r2SCAN gives La₄Ti₂₆N₃₉ in P-1 an average volume per atom of 12.4 Å³ per atom.
r2SCAN+rVV10 gives CsZr₈W₆₀Bi₈ in Cmmm an average volume per atom of 18.9 Å³ per atom.
r2SCAN predicts that TaWGaB2 in Pmmn has an average volume per atom of 11.4 Å³ per atom.
r2SCAN+rVV10 predicts that In3W2Te3Se4 in P-6 has an average volume per atom of 27.9 Å³ per atom.
r2SCAN predicts that Ca₃Hf₇C₇O₃ in P4/mmm has an average volume per atom of 12.8 Å³ per atom.
r2SCAN gives Sm3Y2Pt2Pb in Cmcm an average volume per atom of 26.8 Å³ per atom.
r2SCAN predicts that FeSn(BO₃)₂ in R-3 has an average volume per atom of 9.8 Å³ per atom.
HSE06 predicts that CuMg₅Sn₁₁TaO₃₀ in Cm has an average volume per atom of 13.0 Å³ per atom.